{"formula": "low-cristobalite SiO2 (101) facet carrying trimethylsilyloxy groups at 2.4/nm² and OH at 2.4/nm²", "case": "intact adsorbed InMe3, coverage 0.61 per nm²", "xc": "r2SCAN on r2SCAN+rVV10 geometries", "remark": "one of several forms of this termination", "vacuum level with the adsorbate relative to that of the adsorbate-free surface [eV]": 0.23}
{"formula": "a-InGaZnO4 cooled at a rate of 3 × 10¹² K/s", "case": "Zn atom (bonded to 4 O at 1.97 to 1.99 Å), defect-free, quenched sample 8", "xc": "LAK on r2SCAN geometries", "remark": "such values missed their lab check; a learned potential made the glass", "C_Q(⁶⁷Zn) [MHz]": -16.9}